DFT results

hydroxylated MgO(111), with 13.1 bridging OH per nm², recoil ejection of H from the surface, kick along the outward normal to the H atom, which has 1 H-O bond to the surface and is outermost, 0.91 nm² cell at 0 K, one trajectory after a recoil of 5.644 eV
functional: r2SCAN molecular dynamics
height of the H atom above its initial position at 1.81 fs: 0.53 Å
height of the H atom above its initial position at 4.72 fs: 1.04 Å
height of the H atom above its initial position at 9.66 fs: 1.56 Å
height of the H atom above its initial position at 16.9 fs: 2.08 Å

Si(100)-(2×1), with one H on each dimer atom, then modified (added HF: 2.5 per nm²), recoil ejection of H from the surface, kick along the outward normal to the H atom, which has 1 H-Si bond to the surface and lies 0.31 Å below the highest atom, 1.18 nm² cell at 0 K, one trajectory after a recoil of 3.707 eV
functional: r2SCAN molecular dynamics
height of the H atom above its initial position at 2.14 fs: 0.53 Å
height of the H atom above its initial position at 4.96 fs: 1.05 Å
height of the H atom above its initial position at 9.24 fs: 1.56 Å
height of the H atom above its initial position at 15.34 fs: 2.06 Å